crystal  space group  system  theory  remark  result
an isolated pair of neutral Rh and Re atoms  -  lowest electronic state found, relative to the separate atoms  scalar-relativistic MP2  not checked against measurements; lacks spin-orbit coupling, which matters here; far from CCSD(T), as second order isn't enough  V(r = 1.5 Å) 14.28 eV; V(r = 1.6 Å) 6.246 eV; V(r = 1.8 Å) -1.099 eV
interstitial F at the Σ3 (112)[1-10] symmetric tilt grain boundary in L12 Al3Sc  -  one solute atom per 1.64 nm²  GGA-PBEsol  not checked against measurements; the cut leaves faces that lie above the crystal's plain ones  Rice-Wang change in work of separation per solute atom, solute at its most stable site on either fracture surface (negative if embrittling) -2.06 eV
4H-carborundum  -  (Hᵢ–Ge_Si) defect complex, 4H polytype, charge +1, on the Si site with 4 C at 1.89 to 1.90 Å  r2SCAN meta-GGA  -  q_Bader(C) for one atom 0.5 Å from the defect center -2.15 e; q_Bader(Si) for one atom 2.1 Å from the defect center 2.76 e; Si Bader charge averaged over 2 atoms located 2.2 Å from the center of the defect 2.77 e; C Bader charge averaged over 2 atoms located 2.8 Å from the center of the defect -2.44 e; q_Bader(C) for one atom 2.9 Å from the defect center -2.43 e; q_Bader(C) for one atom 3.3 Å from the defect center -2.75 e
bare Ru(0001) surface  -  reaction HfCp2Me2 → C12H15Hf* + H* (by C-H scission; HfCp2Me2 = bis(cyclopentadienyl)dimethylhafnium) at a full inhibitor layer of pyridine (bound by pyridine → pyridine*; 2.5 per nm²), less one molecule per cell,, 1.57 nm² cell, gas at 10 Pa  transition-state theory on optB88-vdW//r2SCAN+rVV10  not checked against measurements; with estimated vibrations  E_a(from adsorbed state, 250 °C) in the Arrhenius rate law 0.40 eV; decadic logarithm of the rate coefficient in s⁻¹ for reaction out of the adsorbed state at 250 °C 9.2; log k_b (base 10, backward reaction, s⁻¹) at 250 °C 3.7; log10 of the reaction probability at 250 °C 0.0
reaction Mo((CH3)3CN)2(C2H5)Cl* → Mo((CH3)3CN)2Cl* + C2H5* on Mo(110)  -  -  r2SCAN+rVV10//rev-vdW-DF2  this method puts whole depositions too far uphill; a bond is so stretched that an adsorbate may be little more than its pieces  reaction energy for separately adsorbed reactants and products -0.55 eV
aluminum-doped tetragonal HfO₂ (space group P42/nmc) with Al on 6.25% of its cation sites and compensating vacancies on 1.56% of its O sites  -  clamped to the polar phase's (111) plane at +1% biaxial strain, in its own lowest orientation, one quasi-random Hf30Al2O63 cell  r2SCAN+rVV10  this method missed its lab check; the tetragonal cell is distorted, and is tetragonal only on average  ⟨ε^S⟩, static relative permittivity 31.1; static relative permittivity perpendicular to the film plane, strain held fixed, 4-fold axis inclined about 55° to the normal 28.9; lowest principal static κ at fixed strain 20.1; second-largest principal static permittivity at constant strain 33.7; largest principal static dielectric constant at fixed strain 39.4
Al(C2H5)3 adsorbed on Al/Ni-terminated NiAl(110)  -  -  detailed balance with unit sticking on optB88-vdW//rev-vdW-DF2  the same calculation in rev-vdW-DF2 missed its lab check on binding energies  common logarithm of the desorption rate coefficient k_des in s⁻¹ at 200 °C 5.8; common logarithm of the desorption rate coefficient k_des in s⁻¹ at 300 °C 8.0; common logarithm of the desorption rate coefficient k_des in s⁻¹ at 400 °C 9.5
HF-assisted hydrolysis of the B–F bond of [B(OH)₃-F]⁻ in aqueous solution  -  3 further explicit waters, etchant at 1 mol/L, dissociative path  ωB97M-V/C-PCM//B3LYP-D4  this method missed its lab check  G_rel of the reactant complex (RC) at 25 °C, with the infinitely separated reactants set to zero -3.4 kJ mol⁻¹; Gibbs energy of the first transition state relative to the separated reactants (B-F breaks and H transfer, 25 °C) 26.6 kJ/mol; Gibbs energy of the first intermediate relative to the separated reactants (with the bond broken and nothing in its place, 25 °C) -9.7 kJ/mol; ΔG(separated reactants → TS2) at 25 °C with 2 H transfers in TS2 23.8 kJ mol⁻¹; free-energy change at 25 °C from the separated reactants to the second intermediate (in which the bond is broken and the site left vacant) -11.8 kJ mol⁻¹; Gibbs free energy of TS3 (B-O bond formation) relative to the separated reactants at 25 °C 20.2 kJ mol⁻¹
bare (001) surface of monoclinic ZrO₂  -  -  r2SCAN ΔSCF on r2SCAN+rVV10 geometries  its lab check passed, but had no case like this; the surface is metastable, as it has a lower form; its calibration, in a metal, may not carry over  interior Zr 3d5/2 BE (depth ≈ 5 Å, vs. E_vac, one-point calibration to experiment) 187.24 eV
α-cristobalite SiO2(101) with 4.9 single silanols per nm²  -  reaction O-MoCl4* + H2O + H2O → O-MoCl3(OH)* + HCl + H2O (co-reactant's ligand exchange; following O-H* + MoCl5 → O-MoCl4* + HCl; the grafted Mo is bonded to one O of the surface), 1.63 nm² cell  RPBE//r2SCAN+rVV10  r2SCAN+rVV10 missed its lab check on barriers; the saddle may be that of another motion  E_a from an intermediate 0.78 eV; transition-state energy relative to the separated reactants 0.29 eV; E_a,rev (from an intermediate) 0.62 eV; overall reaction barrier, maximum energy rise from any state to a subsequent state, including product desorption 0.84 eV
gas-phase dissociative electron attachment e⁻ + GaMe2(OH) → GaMe2 + OH⁻  -  -  ωB97M-V//ωB97X-D3(BJ)  not checked against measurements  0 K thermochemical threshold energy 2.94 eV
Al₀.₂₅Ga₀.₇₅N coherently strained to GaN(0001)  -  interface 2, the N face, (000-1), of GaN against Al0.25Ga0.75N  TASK  the alloy is an ordered stand-in; the same calculation in HSE06 missed its lab check  valence band offset (VBM of GaN less that of Al0.25Ga0.75N) 0.22 eV
bond breaking in a free SnS molecule to give neutral Sn and S atoms  -  -  B2GP-PLYP-D3(BJ)//ωB97X-D3(BJ)  not checked against measurements; an atom's spin-orbit lowering may be too small  bond cleavage energy at 0 K 4.87 eV
Al2O3  R-3c  corundum-type structure, in shear on (0001) along [-1100], other stresses relaxed  HSE06 on r2SCAN geometries  the same calculation in r2SCAN missed its lab check; in r2SCAN an instability sets in before the peak  theoretical strength in shear τ_th (estimated at the strain of the r²SCAN stress peak) 22.6 GPa
amorphous WO3 with 4.1 OH per nm² (a model of tungsten's native oxide), carrying the product of Mo(CO)6 → Mo(CO)5* + CO  -  reaction Mo(CO)5* + H2 → Mo(CO)5(H2) (which leaves the surface), 1.46 nm² cell, gas at 10 Pa  transition-state theory on r2SCAN+rVV10  not checked against measurements; one patch of a glass that a learned potential made; the precursor's own reaction is doubtful  log10 of the net turnover frequency in s⁻¹ at 150 °C, neglecting competing reactions -2.6; log10 of the net turnover frequency in s⁻¹ at 250 °C, neglecting competing reactions -1.4; log10 of the net turnover frequency in s⁻¹ at 350 °C, neglecting competing reactions -0.5; log10 of the net turnover frequency in s⁻¹ at 450 °C, neglecting competing reactions 0.1
amorphous multicomponent oxide with In, Ga and Zn cations in a mole ratio of 2:3:1  -  Zn atom (neighbours O at 1.96, 1.98, 2.11 and 2.15 Å; nearest metal Ga at 3.11 Å; 2.25 Å from the defect) at an O vacancy (charge +1; the missing O was bonded to 1 In, 1 Ga and 1 Zn; nearest metals In at 1.9 Å, Zn at 2.3 Å, Ga at 2.6 Å, In at 3.0 Å and In at 3.2 Å)  HSE06 on r2SCAN geometries  a learned potential made the glass; this form is never the stable one in HSE06  spin-up minus spin-down s-electron count in the atomic PAW sphere 0.002 electrons; α minus β p-electron population in the atom's PAW sphere 0.002 electrons; d contribution to the atomic spin moment inside the PAW sphere 0.003 electrons
Al(CH₃CH(CH₂)CH₃)Br* → Al(CH₃CH(CH₂)CH₃)* + Br* on Al-terminated Al₃Ti(110)  -  -  harmonic transition-state theory on rev-vdW-DF2  this method missed its lab check on barriers  log10 of the forward rate constant in s⁻¹ at 200 °C 10.6; log10 of the forward rate constant in s⁻¹ at 300 °C 10.9; log10 of the forward rate constant in s⁻¹ at 400 °C 11.1; lg(k_rev/s⁻¹) at 300 °C, site-normalised, unit coverages 12.6
a shorted capacitor of wurtzite Al0.67Sc0.33N (0001) between Ir(111) electrodes  -  8 cation planes thick, ordered alloy with zigzag chains of the rarer cation, fcc Ir strained to fit the film, abrupt single-domain model  LDA on r2SCAN+rVV10 geometries  the same calculation in HSE06 missed its lab check  n-type Schottky barrier with polarisation pointing away from the interface 1.24 eV; electron injection barrier at the electrode to which the polarization points 1.63 eV; depth of the valence-band maximum below the electrode Fermi level (P away from the interface) 1.55 eV; φ_Bp at the interface where P points from the film into the electrode 1.15 eV
amorphous gallium-zinc oxide (5:1 Ga:Zn)  -  Ga atom (bonded to 5 O; 3.46 Å from the defect) at an O vacancy holding two H (charge 0; as two H on metals; the missing O was bonded to 2 Ga and 2 Zn; nearest metals Zn at 1.8 Å, Ga at 2.0 Å, Ga at 2.1 Å, Zn at 2.3 Å and Ga at 3.3 Å)  r2SCAN meta-GGA  not checked against measurements; a learned potential made the glass; with the core hole its sign may differ  Ga 1s BE shift (initial state only) vs. mean Ga BE of the defect-free film -0.52 eV; initial-state ΔBE(Ga 1s) vs. the same atom without the defect -0.12 eV
amorphous indium-zinc oxide (1:1 In:Zn)  -  O atom (bonded to 3 In and 1 Zn; 2.78 Å from the defect) at an O vacancy (charge 0; the missing O was bonded to 4 In; nearest metals In at 1.9 Å, In at 2.1 Å, In at 2.2 Å, In at 2.4 Å and Zn at 3.5 Å)  r2SCAN meta-GGA  such values missed their lab check; a learned potential made the glass; it may ionize in a larger cell  C_Q (e²qQ/h) of ¹⁷O 2.35 MHz; electric field gradient asymmetry parameter 0.53
amorphous multicomponent oxide with In, Ga and Zn cations in a mole ratio of 1:3:2  -  Ga atom (bonded to 4 O; 3.51 Å from the defect) at interstitial H (charge -1; as a hydroxyl; nearest metals Ga at 2.4 Å, Zn at 2.6 Å, In at 2.9 Å, Zn at 3.0 Å and Zn at 3.0 Å)  HSE06 on r2SCAN geometries  such values missed their lab check; a learned potential made the glass; metals trap two of the electrons, and in HSE06 such forms are almost never as stable as charge +1; includes a lasting rearrangement of the glass  ⁷¹Ga NMR quadrupolar coupling parameter C_Q 10.3 MHz
amorphous Si₄₀O₇₀ cell representing SiOₓ at x = 1.75  -  reaction Si-Si + HF → Si-F + H-Si of one molecule with one Si-Si bond, at one 2.37 Å bond picked for a low transition state, with the attacked Si bonded to 3 O and 1 Si, and the leaving Si to 3 O and 1 Si at angles of 107°, 110° and 112° to the bond  r2SCAN+rVV10  not checked against measurements; the glass is a bond-switching model  pre-reaction complex (PRC) formation energy from the free gas molecule and the empty glass host -0.53 eV
rhombohedral tungsten trichloride  R3̄  -  rev-vdW-DF2  not checked against measurements; has imaginary modes; open d shells are described poorly without a U  harmonic ΔG of formation from W(s) + Cl₂(g) at 200 °C and 1 bar Cl₂ -0.651 eV atom⁻¹; harmonic ΔG of formation from W(s) + Cl₂(g) at 300 °C and 1 bar Cl₂ -0.593 eV atom⁻¹; harmonic ΔG of formation from W(s) + Cl₂(g) at 400 °C and 1 bar Cl₂ -0.536 eV atom⁻¹
gaseous RuCp  -  name: (cyclopentadienyl)ruthenium  r2SCAN-D4//ωB97X-D3(BJ)  -  electronic energy of the quartet relative to the doublet 0.28 eV
gas-phase reaction Bi(tBu)3 → Bi(tBu)2 + tBu  -  -  PBE0-D3(BJ)  -  R(Bi-C_LG) in the reactant, LG = leaving group 2.320 Å; Σ(Wiberg-Mayer bond orders) to the leaving ligand 0.85; relaxed stretching force constant of the bond being broken 142 N/m; atoms-in-molecules (AIM) charge on the leaving ligand in the reactant -0.28 e; electronic dissociation energy with fragments kept at their geometries in the reactant 216 kJ mol⁻¹
glassy Ga₂O₃  -  H atom (nearest O at 0.996 and 2.70 Å; its O has Ga at 1.91 Å (which has 5 O), Ga at 2.02 Å (6 O), Ga at 2.33 Å (5 O)) at interstitial H (charge 0; as a hydroxyl; nearest metals Ga at 2.1 Å, Ga at 2.5 Å, Ga at 2.6 Å, Ga at 3.0 Å and Ga at 3.0 Å)  LAK on r2SCAN geometries  a learned potential made the glass; it may ionize in a larger cell; this form is never the stable one in HSE06  spin-up minus spin-down s-electron count in the atomic PAW sphere -0.001 electrons
tetragonal CoNb₄P  P4/mcc  r2SCAN structure  LAK + Boltzmann transport with a constant relaxation time  the same calculation in r2SCAN missed its lab check on Hall coefficients for a constant mean free path; the mean Hall coefficient's sign depends on the scattering that is assumed  ordinary R_H at 295 K (H ∥ a, low-field limit, negative if electron-like) -13.2 ×10⁻¹⁰ m³/C; 295 K low-field ordinary Hall coefficient (B along c, electrons negative, holes positive) -4.53 ×10⁻¹⁰ m³/C; 295 K ordinary Hall coeff. (low field, avg. over directions, − for electrons, + for holes) -10.3 ×10⁻¹⁰ m³/C
aqueous conversion of [La(C6H4O2)(H2O)7]⁺ (capped square antiprismatic, singlet, ligand bound by 2 phenolic O) to [La(C6H4O2)(H2O)6]⁺ (dodecahedral, singlet, ligand bound by 2 phenolic O)  -  balanced by liquid water; ligand, in any protonation state: catecholate  LC-ωPBE-D3(BJ)/SMD//B3LYP-D4 with no outer waters  not checked against measurements  Gibbs energy change under standard-state conditions at 25 °C -1.2 kJ mol⁻¹
gaseous InCl(OH)  -  name: chloro(hydroxo)indium  ωB97X-D3(BJ)  -  harmonic wave number ν̃ of vibration 1 of 6 in order of increasing energy 115 cm⁻¹; harmonic wave number ν̃ of vibration 2 of 6 in order of increasing energy 283 cm⁻¹; harmonic wave number ν̃ of vibration 3 of 6 in order of increasing energy 355 cm⁻¹; harmonic wave number ν̃ of vibration 4 of 6 in order of increasing energy 569 cm⁻¹; harmonic wave number ν̃ of vibration 5 of 6 in order of increasing energy 768 cm⁻¹; harmonic wave number ν̃ of vibration 6 of 6 in order of increasing energy 3885 cm⁻¹
underdense amorphous InGaZnO₄ of density 5.24 g/cm³  -  O atom (bonded to 3 In; 3.79 Å from the defect) at an O vacancy (charge 0; the missing O was bonded to 1 In and 2 Zn; nearest metals In at 1.7 Å, Zn at 1.7 Å, Zn at 2.9 Å, Ga at 3.1 Å and Ga at 3.3 Å)  HSE06 on r2SCAN geometries  such values missed their lab check; a learned potential made the glass  C_Q (e²qQ/h) of ¹⁷O 5.07 MHz
the gas-phase dissociative ionization e⁻ + MoCpH(CO) → MoCpH + CO⁺ + 2 e⁻  -  -  PBE0-D3(BJ)//ωB97X-D3(BJ)  not checked against measurements; a ground state's spin is unsure  0 K thermochemical threshold energy 15.92 eV
the gas-phase ion-pair formation e⁻ + BCl(OH2) → B(OH2)⁺ + Cl⁻ + e⁻  -  -  ωB97M-V//ωB97X-D3(BJ)  not checked against measurements  0 K thermochemical threshold energy 7.73 eV